tetragonal Al1 B2 In1 N4 (I-4) was studied in vdW-DF3-opt2, where its cell volume per atom equals 8.9 Å3/atom.
tetragonal Cu1 La2 Pd1 (P4/mmm) was studied in DFT-r2SCAN, where its ΔHf equals -0.44 eV/atom.
cubic Au1 Hf1 Sn1 (F-43m) was studied in optB88-vdW, where its computed energy gap equals 0.00 eV.
Within DFT-r2SCAN, WMoIrCo (Pmmm) is found to have a cell volume per atom of 13.9 Å3/atom.
monoclinic Ge7 Sn1 (Cm) was studied in DFT-r2SCAN, where its mass density equals 5.358 g/cm^3, its mean distance to the closest neighbouring atom equals 2.475 Å, its lattice constant a equals 13.58 Å, its lattice parameter b equals 4.093 Å, its c lattice constant equals 7.103 Å and its conventional-cell β equals 99.97 deg.
monoclinic In1 Se3 Y1 (P2₁/m) was studied in DFT-r2SCAN, where its softest optical mode frequency at q = 0 (negative if unstable) equals 23.69 cm-1, its average high-frequency dielectric constant equals 5.845 and its long-wavelength index of refraction (isotropic average) equals 2.418.
Within DFT-r2SCAN, monoclinic Hg1 Se2 Zn1 (Cm) (pressurized to 4 GPa) is found to have a maximum distance from Hg to its first-shell neighbors of 2.622 Å and a ΔV/V of -5.949 %.
Within DFT-PBEsol, BaAl2As2 (R-3m) (on the lattice of BaGa2As2) is found to have a density of states N(E) averaged over approximately EF ± 0.2 eV of 0.106 states/eV per atom.